Simulation summary

With HSE06, we obtain for rhombohedral BaTiO3 a calculated direct band gap of 4.51 eV, a ρ_calc of 5.99 g cm⁻³ and an energy relative to competing phases of -29 meV/atom. Measurements on BaTiO3 (phase not stated) find a density of 6.011 g/cm³ (annealed commercial powder, X-ray diffraction). Measurements on BaTiO3 (tetragonal, P4mm) find a smallest direct gap of 3.13 eV (single crystal, 298 K, from k^2 extrapolation, optical absorption edge).
With r2SCAN+rVV10, we obtain for LiCu3Se2 [C2/m] a ρ_calc of 5.94 g cm⁻³, an energy relative to competing phases of 62 meV/atom and an atomisation energy per atom of 3.64 eV/atom.
With G0W0 with spin-orbit coupling, we obtain for KTl(SeH)2 [I4/m] a calculated E_g of 3.01 eV.
With r2SCAN, we obtain for F3 H2 N1 Zn2 [Pc] an electronic dielectric constant of 2.56.
Calculations on Ta2 Te1 [P4/nmm] with r2SCAN+D4 yield an E_form of -0.26 eV/atom.
With r2SCAN+rVV10, we obtain for RbSbP2S6 [P21] an E_form of -0.58 eV/atom.
Calculations on LaLuS3 [Pnma] with r2SCAN yield a r2SCAN coherence fraction κ_C/(κ_P + κ_C) at room temperature of 11 %, a max-to-min anisotropy ratio of the phonon thermal conductivity at room temperature from r²SCAN BTE calculations of 1.43, a minimum principal component of κ_ph(300 K) from the BTE at the r²SCAN level of 1.61 W/(m K), a mean phonon Γ/ω (r2SCAN, 300 K) of 2.5 %, a largest principal value of the r2SCAN BTE lattice thermal conductivity tensor at room temperature of 2.31 W/(m K) and a MFP below which phonons contribute 50% of κ_lat at room temperature (r²SCAN, BTE) of 29.3 nm.
Calculations on L21 SmAg2In with r2SCAN yield a ρ_calc of 9.20 g cm⁻³, an energy relative to competing phases of -30 meV/atom and a density of states at the Fermi level of 0.33 per eV per atom.